DFT results

compound, space group, case, method, result
NbTa5Mo6, Immm, in the NbW5Mo6 lattice, DFT-r2SCAN, D(E) averaged from about 0.4 eV below to about 0.4 eV above EF 0.657 states/eV per atom
TaNb2Ni2Al7, Cm, -, BEEF-vdW, D(E) averaged from about 0.4 eV below to about 0.4 eV above EF 0.626 states/eV per atom
Ti3IrNi3Si5, R3m, under biaxial strain of +2% in the (0001) plane, DFT-PBEsol, D(E) averaged from about 0.4 eV below to about 0.4 eV above EF 0.515 states/eV per atom; strain energy 8.956 meV/atom; mean in-plane stress σ∥ (positive = tensile) 4.638 GPa
Pt2SiSn, Fdd2, -, DFT-r2SCAN, D(E) averaged from about 0.4 eV below to about 0.4 eV above EF 0.371 states/eV per atom
Ag5In2, Cccm, -, DFT-r2SCAN, D(E) averaged from about 0.4 eV below to about 0.4 eV above EF 0.303 states/eV per atom
Au8In2Bi, P-1, -, LAK, D(E) averaged from about 0.4 eV below to about 0.4 eV above EF 0.298 states/eV per atom
RhNiCu2Al4, Immm, -, DFT-HSE06, D(E) averaged from about 0.4 eV below to about 0.4 eV above EF 0.235 states/eV per atom
SrCa3MgIn3, R3m, "R3m-ordered, unlike-pair fraction 25%", HSE03, D(E) averaged from about 0.4 eV below to about 0.4 eV above EF 0.456 states/eV per atom
Ba7Y3C2, Cmmm, in the Ba7Y3O2 lattice, DFT-PBEsol, D(E) averaged from about 0.4 eV below to about 0.4 eV above EF 1.731 states/eV per atom
Ruddlesden–Popper Sr3V2O7, -, at p = 1.5 GPa, MS-B86bl, D(E) averaged from about 0.4 eV below to about 0.4 eV above EF 0.324 states/eV per atom; DOS spin polarization near EF 90.26 %; highest spin magnetic moment among all atomic sites 1.009 μ_B
Ni3Pt5Si4, I-42m, "I-42m-ordered, unlike-pair fraction 58%", LAK, D(E) averaged from about 0.4 eV below to about 0.4 eV above EF 0.405 states/eV per atom
Fe3Co3PdNi5, Pmm2, at p = 16 GPa, DFT (LDA), D(E) averaged from about 0.4 eV below to about 0.4 eV above EF 1.025 states/eV per atom; DOS spin polarization near EF -26.36 %; highest spin magnetic moment among all atomic sites 2.633 μ_B